When a neutral vacant In site (Va$_{In}$) (6-fold site) in Ni$_3$In$_2$S$_2$ shandite (relative to the pure elements, supercell of 28 atoms) is calculated with DFT (PBEsol) (remark: doubtful: it includes the strain energy of another functional's geometry), the defect formation enthalpy ΔH$_f$ is 1.7 eV.

We ran SCAN on a Sb atom occupying a Sn lattice site (Sb$_{Sn}$) in a sheet of TiSn$_2$S$_6$ (on 1 of 6 sublattice sites) and found that its WF is 6.1 eV.

We ran DFT (PBE) on a WAl$_5$(10$\bar{1}$0) slab (P6$_3$22, #182) (slab thickness = 12.8 Å) and found that its mean nearest-neighbour distance is 2.695 Å, its film thickness t from the outermost nuclear positions is 11.44 Å and its closest atom–atom distance is 2.588 Å.

When Li$_2$NbBiO$_6$ (R$\bar{3}$, #148) is calculated with r2SCAN meta-GGA, the mean atomic volume is 11 Å3/atom.

When a Fe atom occupying a W lattice site (Fe$_{W}$) in ordered W$_{0.5}$Mo$_{0.5}$Se$_{1.5}$Te$_{0.5}$ (P3m1, #156) (on 1 of 4 sublattice sites) is calculated with PET-OMat-S (machine-learned potential) (remark: doubtful: it includes the strain energy of another functional's geometry), the ΔE$_{sub}$ is 1.1 eV.

We ran DFT-LDA on the (100) facet of disilver sulfide (Ag$_2$S) (Cmcm, #63) (slab thickness = 7.0 Å) and found that its IP is 5.3 eV.

When W3MoRu2 (Amm2) is calculated with DFT (PBE), the mean atomic volume is 15 Å3/atom.

We ran DFT (PBEsol) on a (111) slab of RuGe$_2$ (thickness ~14 Å, Si replacing the outermost Ge atoms) and found that its WF is 4.8 eV.

We ran DFT-LDA on a CuPt-ordered Ga$_{0.5}$Al$_{0.5}$As(11$\bar{2}$0) slab (slab thickness = 4.0 Å) and found that its surface energy γ is 0.7 J m-2.

We ran DFT (PBE) on neutral As on the In site (As$_{In}$) in ordered InAs$_{0.75}$P$_{0.25}$ (P$\bar{4}$3m, #215) (relative to the pure elements, supercell of 32 atoms) and found that its defect formation enthalpy ΔH$_f$ is 1.5 eV.

When a neutral vacant Ga site (Va$_{Ga}$) (5-fold site) in LaCuGa$_3$ (I4mm, #107) (25-atom supercell) is calculated with optB88-vdW, the density of electronic states g(E) within roughly 0.4 eV on either side of the Fermi level is 0.416 states/eV per atom.

When a 2D sheet of Sn$_2$GeTe$_3$Se$_3$ is calculated with PET-MAD-S 1.6 (machine-learned potential), the heat of formation is -0.1 eV/atom.

We ran DFT-LDA on L12 PtNi$_3$ (remark: doubtful) and found that its average v$_F$ is 2.137 10⁵ m/s.

We ran GFN1-xTB (tight binding) on TaWTi$_6$C$_8$ (P2/m, #10) and found that its mean atomic volume is 9 Å3/atom.

We ran DFT (PBE) on the (11-20) surface of InGaSbAs (P3m1) (6.6 Å film) and found that its CBM depth below vacuum is 4.3 eV.

When an InGa$_2$P$_3$(110) slab (Cmc2$_1$, #36) (slab thickness = 7.8 Å) is calculated with HSE06@PBE, the computed bandgap energy is 2.4 eV.

We ran PET-OMat-S (machine-learned potential) on Sc2Au2SnGe (P-4m2) and found that its bulk modulus B is 86 GPa.

When In$_8$Ga$_4$PNSb$_{10}$ (P3m1, #156) is calculated with PBE0+D3(BJ)-ATM, the computed bandgap energy is 0.0 eV.

We ran PET-OMat-S (machine-learned potential) on ordered CdS$_{0.75}$Te$_{0.25}$ (Amm2, #38) and found that its mean atomic volume is 29 Å3/atom.

We ran DFT (PBEsol) on CoAu$_3$ (Pm$\bar{3}$m, #221) (remark: not the ground state) and found that its mean atomic volume is 16 Å3/atom.

When a P atom occupying a Se lattice site (P$_{Se}$) (next to 3 Bi and 3 Sb) in BiSb$_3$Se$_3$Te$_3$ (Cm, #8) (on 1 of 9 sublattice sites) is calculated with HSE06+D3(BJ), the computed energy gap between occupied and unoccupied states is 0.000 eV.

When V2W3 (C2/m) is calculated with PET-OMat-S (machine-learned potential), the wavenumber of the lowest-lying optical phonon at the Brillouin zone centre (negative if imaginary) is 131.5 cm⁻¹.

We ran rev-vdW-DF2 on HfTaSe2Te2 (Pm) (remark: doubtful: it includes the strain energy of another functional's geometry) and found that its heat of formation is -0.8 eV/atom.

We ran PBE+D3(BJ) on a sheet of H2ZnO2 (P-3m1) (1 layer) and found that its IP is 3.9 eV.

We ran DFT (PBEsol) on ScInGa$_2$O$_6$ (P$\bar{3}$m1, #164) and found that its elastic modulus C$_{13}$ is 138.3 GPa, its elastic modulus C$_{33}$ is 270.6 GPa and its elastic modulus C$_{44}$ is 98.47 GPa.

When a 2D sheet of Hf$_2$TiS$_6$ (C2/m, #12) (1L) is calculated with PBE+D3(BJ), the mean nearest-neighbour distance is 2.480 Å, the separation of the outermost nuclei along the surface normal is 2.970 Å, the lattice parameter along the a axis is 3.548 Å and the length of lattice vector b is 18.40 Å.

When Pb4SnS3Te2 (I4mm) is calculated with DFT (PBE), the heat of formation is -0.4 eV/atom.

When NiSeS (P2$_1$/c, #14) is calculated with DFT (PBEsol), the density of electronic states g(E) within roughly 0.4 eV on either side of the Fermi level is 0.678 states/eV per atom.

We ran DFT (PBEsol) on an ordered Zr$_{0.5}$Ti$_{0.5}$Si$_2$(110) slab (F222, #22) (slab thickness = 6.4 Å) and found that its surface energy γ is 2.2 J m-2.

When a 2D sheet of ordered PbSnSe$_{0.5}$S$_{1.5}$ is calculated with DFT (PBEsol) (remark: doubtful), the CBM depth below vacuum is 2.8 eV.

When Sb3GaSe4Te2 (Cm) is calculated with r2SCAN+D3(BJ), the lattice parameter along the a axis is 19.49 Å, the length of lattice vector b is 4.031 Å, the c-axis length is 7.158 Å, the ρ is 5.975 g/cm^3, the mean nearest-neighbour distance is 2.730 Å and the β (conventional cell) is 96.23 deg.

We ran r2SCAN meta-GGA on C1 N2 Ta2 W1 (#38) (remark: doubtful) and found that its density of electronic states g(E) within roughly 0.4 eV on either side of the Fermi level is 0.126 states/eV per atom.